Q: What does r2SCAN give for the (0001) surface of Fe5Ge [P-3m1]?
A: The work function φ is 4.59 eV.

Q: What does r2SCAN give for BaPd2Sn [Pmmn]?
A: The crystallographic density D_x is 7.49 g/cm^3, the E_compound − E_competing phases is -34 meV per atom, the cohesive energy (E_coh) is 4.11 eV/atom and the density of states at the Fermi level is 0.62 per eV per atom.

Q: What does HSE06 give for Rb7O3F [Cmcm]?
A: The theoretical energy band gap is 2.34 eV.

Q: What does r2SCAN give for LaMg4Ni2 [I4/mmm]?
A: The volume per atom is 19.3 Å3/atom.

Q: What does r2SCAN+rVV10 give for the (110) surface of SnGeSe2 [Pmc21]?
A: The surface energy σ is 0.37 J m-2.

Task: estimate the r2SCAN+rVV10 result for the AgHgSbSe2 (111) surface [P2_1/m] (remark: perhaps lowered by a distortion).
Answer: surface energy σ 0.20 J m-2

Q: What does the RPA on formation and cohesion (on r2SCAN's orbitals) give for Sb2AsS2 [C2/m]?
A: The RPA cohesive energy is 2.97 eV/atom and the formation energy E_f at the RPA level is -0.221 eV/atom.

Q: What does r2SCAN+rVV10 give for RbAlBr6 [P1]?
A: The volume per atom is 34.5 Å3/atom.

Task: estimate the r2SCAN result for the (120) surface plane of Nb3Ge (niobium-germanium) [P4_2/n].
Answer: surface energy σ 2.19 J m-2

Q: What does r2SCAN+U give for CuV2O6 (copper metavanadate) [P-1]?
A: The elastic shear modulus is 30 GPa and the Young's modulus is 73 GPa.

Task: estimate the G0W0 with spin-orbit coupling result for Ag3Ga(PO4)2 [C2/m].
Answer: theoretical energy band gap 3.72 eV

Q: What does r2SCAN give for MgPdBe4 [F-43m]?
A: The E_form is -0.33 eV/atom.